First-principles data

Within CHGNet 0.3.0 (machine-learned potential), CuAuBi₂Te₆ (Cm) (remark: doubtful: it relaxed to a cell whose proportions differ from the given one's by over 8%) is found to have a V/N of 32.6 A^3/atom. Within DFT (PBEsol), Sn₃SeTe₂ (I4/mmm) (uniaxial strain ε = +0.5% along [001]) is found to have a V/N of 29.7 A^3/atom. Within DFT (r2SCAN), ZnGa₂S₂TeSe (P1) is found to have a V/N of 24.2 A^3/atom. ScPd₆Ge₂ (P6̄2m) was studied in DFT (PBEsol), where its V/N equals 15.1 A^3/atom.